Computed values

compound & space group & functional & V/N [Å³/atom] \\
\hline
hexagonal CaCu$_{3}$Si$_{2}$ & P6/mmm & DFT (r2SCAN) & 15.0 \\